Simulation summary

We ran PBE0-D3(BJ)/SMD//B3LYP-D4 with no outer waters and a literature proton hydration energy on the aqueous half-reaction [MoOCl(OH)3(H2O)]⁻ + e⁻ ⇌ [MoCl(OH)5]²⁻ (remark: the same calculation in ωB97M-V/SMD missed its lab check; the method's mean absolute error on like measurements is 0.38 V) and found that its E°_red (vs. SHE) is -1.24 V. When the aqueous half-reaction [Ce(HO2)2(H2O)5]²⁺ + e⁻ ⇌ [Ce(HO2)2(H2O)5]⁺ (ligand, in any protonation state: peroxide) is calculated with r2SCAN-D4/SMD//B3LYP-D4 with 12 explicit outer waters (remark: the method's mean absolute error on like measurements is 0.30 V; Ce's f orbital was held fixed, which can move it by several kJ/mol), the E°_red (vs. SHE) is 0.13 V. When the aqueous half-reaction [MoO4]²⁻ + 2 H2O + H⁺ + e⁻ ⇌ [MoO(OH)5]²⁻ is calculated with ωB97M-V/SMD//B3LYP-D4 with no outer waters (remark: this method missed its lab check; the method's mean absolute error on like measurements is 0.49 V), the E°_red (vs. SHE) is -0.81 V. When the aqueous half-reaction [Fe(NH3)(H2O)5]³⁺ + e⁻ ⇌ [Fe(NH3)(H2O)5]²⁺ is calculated with ωB97M-V/C-PCM//B3LYP-D4 with no outer waters and a literature proton hydration energy (remark: the same calculation in ωB97M-V/SMD missed its lab check), the E°_red (vs. SHE) is 2.33 V. We ran r2SCAN-D4/SMD//B3LYP-D4 with no outer waters and a literature proton hydration energy on the aqueous half-reaction [Co(H2PO4)(H2O)5]²⁺ + e⁻ ⇌ [Co(H2PO4)(H2O)5]⁺ (ligand, in any protonation state: phosphate) (remark: the same calculation in ωB97M-V/SMD missed its lab check; the method's mean absolute error on like measurements is 0.26 V) and found that its E°_red (vs. SHE) is 1.60 V. We ran ωB97M-V/C-PCM//B3LYP-D4 with no outer waters on the aqueous half-reaction [RuO2F(OH)(H2O)] + H2O + 2 H⁺ + 2 e⁻ ⇌ [RuF(OH)3(H2O)2] (remark: the same calculation in ωB97M-V/SMD missed its lab check) and found that its E°_red (vs. SHE) is 1.34 V. When the aqueous half-reaction [SnF(OH)3(H2O)2] + 2 e⁻ ⇌ [SnF(OH)3]²⁻ + 2 H2O is calculated with r2SCAN-D4/SMD//B3LYP-D4 with no outer waters and a literature proton hydration energy (remark: the same calculation in ωB97M-V/SMD missed its lab check; the method's mean absolute error on like measurements is 0.26 V), the E°_red (vs. SHE) is -0.66 V. We ran r2SCAN-D4/SMD//B3LYP-D4 with 12 explicit outer waters on the half-reaction [As(HPO₄)(OH)₄]⁻(aq) + 2 H⁺(aq) + 2 e⁻ → [As(HPO₄)(OH)₂]⁻(aq) + 2 H₂O (ligand, in any protonation state: phosphate) (remark: the method's mean absolute error on like measurements is 0.30 V) and found that its E°_red (vs. SHE) is 0.54 V. We ran ωB97M-V/C-PCM//B3LYP-D4 with no outer waters on the aqueous half-reaction [Au(OH)2(H2O)2]⁺ + 2 H⁺ + 2 e⁻ ⇌ [Au(H2O)2]⁺ + 2 H2O (remark: the same calculation in ωB97M-V/SMD missed its lab check) and found that its E°_red (vs. SHE) is 1.55 V.